Computed values

formula	symmetry	case	theory	remark	result	experiment
Cu8Co(0 0 1) surface	I4/mmm	3.6 Å thick	HSE06 hybrid DFT	doubtful: the k-mesh, or the interpolation on it, may be too coarse	workfunction 4.5 eV	-
Al4In2N5As	P1	-	MGGAC	-	calculated electronic band gap 1.9 eV	-
InAg3Au(11-20) surface	R3m	10.4 Å thick	r2SCAN+SOC	-	N(E) within ~0.2 eV of EF 0.355 states/eV per atom	-
PtMo4Ta5	P4/mmm	-	HSE06 hybrid DFT	-	N(E) within ~0.2 eV of EF 0.481 states/eV per atom	-
In3ZrHf3	P63/m	-	r2SCAN meta-GGA	-	calculated electronic band gap 0.0 eV	-
GeTe2	I-42d	-	DFT-LDA	doubtful: it includes the strain energy of another functional's geometry	heat of formation 0.1 eV atom⁻¹	-
VMgO3	Cmcm	substitutional germanium impurity at the magnesium site (Ge_Mg), site fraction 1/8	r2SCAN+D3(BJ)-ATM	-	total spin magnetic moment of the cell 8 μB; maximum local spin moment 0.817 μB	-
ordered NaCl0.8Br0.2	C2/m	-	DFT (PBEsol)	without LO-TO splitting	maximum zone-center phonon frequency (no LO-TO splitting) 202 cm^-1	-
Pt6Ni5Al	C2/m	(100) surface, 6.5 Å film	r2SCAN meta-GGA	-	N(E) within ~0.2 eV of EF 0.892 states/eV per atom; spin polarization near the Fermi level -52.16 %; maximum local spin moment 1.073 μB	-
ordered HfSe1.25Te0.75	Pm	-	DFT-LDA	-	N(E) within ~0.4 eV of EF 0.193 states/eV per atom	-
AlCuPt2	P4/mmm	substitutional tin impurity at the aluminum site (Sn_Al), site fraction 1/8	vdW-DF2	-	N(E) within ~0.4 eV of EF 0.219 states/eV per atom	-
Zn3V2O8	Cmce	Fe substituting for Zn (site 1 of 2), 1 in 6	HSE06 hybrid DFT	-	cell parameter a 6.115 Å; b lattice parameter 11.55 Å; c lattice constant 8.273 Å; ⟨dNN⟩ (dopant site, 6-fold coordination) 2.125 Å; volume change per atom 0.444 %	-
Ta4SiSe8	F-43m	(001) surface, 10.3 Å film	r2SCAN meta-GGA	-	average nearest-neighbor distance 2.436 Å; film thickness measured between the outermost atomic centers 8.350 Å; minimum atomic pair distance r_min 2.347 Å	-
Al3Zn3Hf	R-3m	-	HSEsol	-	N(E) within ~0.4 eV of EF 0.251 states/eV per atom; Hill shear modulus 57.20 GPa; Young's modulus (Voigt–Reuss–Hill average) 141.3 GPa; c11 197.6 GPa; c12 48.58 GPa; c13 38.39 GPa	-
ScBr2I	C2/m	2D sheet, 1L	HSE06+D3	-	calculated lowest direct band-gap energy E_dir 3.901 eV	-
YCoC	P42/mmc	B substituting for C, 1 in 8	DFT (PBEsol)	-	ΔE_sub 1.0 eV	-
HgK2GeSe4	I-42m	-	BLYP	-	electron effective mass m* 0.44 m_e	-
InNa4Br5(0 0 1) surface	I4/m	12.2 Å thick	N12	-	valence band maximum below the vacuum level 5.0 eV	-
HfGeSi2O8	Cmm2	-	DFT (PBEsol)	-	lowest optical phonon frequency at Γ (imaginary shown as negative) 50.03 cm^-1	-
GaZn3Cu(1 1 0) surface	Cmcm	8.1 Å thick	vdW-DF-C09	doubtful: it includes the strain energy of another functional's geometry	surface energy 1.5 J/m²	-
Mo4Nb	Fmmm	-	PET-MAD-S 1.6 (machine-learned potential)	-	Hill shear modulus 87.10 GPa; Young's modulus (Voigt–Reuss–Hill average) 222.4 GPa; polycrystalline Poisson's ratio ν (Hill average) 0.277; polycrystalline longitudinal sound velocity 5.370 km/s; transverse sound velocity vt of the polycrystalline aggregate 2.985 km/s; θD^el 391.2 K	Nb0.2Mo0.8 (alloy, bcc, Im-3m): Debye temperature 461 K (calorimetric)
Sn2NiPd	P-3m1	-	optB86b-vdW	doubtful: it includes the strain energy of another functional's geometry	heat of formation -0.4 eV atom⁻¹	-
Mg2Zn6S5Se3	P3m1	-	HSE06 hybrid DFT	-	calculated largest eigenvalue gap in the neighborhood of the Fermi level 2.672 eV; calculated highest occupied to lowest unoccupied eigenvalue gap 2.672 eV	-
ordered In0.5Ga0.5P0.25Sb0.75	Cm	-	HSE06 hybrid DFT	-	calculated highest occupied to lowest unoccupied eigenvalue gap 0.000 eV	-